First-principles data

At the r2SCAN level, Ba2TiRuO6 (Fm-3m, cubic) shows a bulk modulus of 183 GPa.

According to PBEsol, Ti3Ru (Cmcm, orthorhombic) has a bulk modulus of 160 GPa.

According to MACE-MPA-0 (machine-learned potential), Hf4Zr3TiO4 (Cm) has a bulk modulus of 172 GPa.

At the PBEsol level, Ta5W4 (I4/mmm, tetragonal) shows a bulk modulus of 253 GPa.

According to MACE-MPA-0 (machine-learned potential), Hf7ZrC2N2 (C2, monoclinic) has a bulk modulus of 165 GPa.

According to PET-MAD-S 1.6 (machine-learned potential), W4AlSe8 (F-43m) (remark: doubtful: the cell is unstable against strain in DFT) has a bulk modulus of 94 GPa.

According to r2SCAN, Sn4Si9C (Cm) has a bulk modulus of 77 GPa.

According to SevenNet-l3i5 (machine-learned potential), Co2Pd3Ni2 (R3m, rhombohedral) has a bulk modulus of 191 GPa.